DFT results

r²SCANh predicts that rhombohedral CdHfN₂ [R3̄m, no. 166] has a theoretical band gap of 2.84 eV.

r²SCAN predicts that RuVO4 [I41md] has a shear elastic modulus of 90 GPa and a modulus of elasticity of 241 GPa.

r²SCAN, from the Fermi surface gives hexagonal La₄Al₃ [P6/mmm, no. 191] a mean plasma energy ħω_p of 3.11 eV.

Meep, on r²SCAN+D4 gives rhombohedral Li₂LuCu₂Te₄ [R3̄m, no. 166] a WGP extinction ratio at 248 nm of 43.4 dB and a WGP transmission T (λ = 248 nm) of 39 %.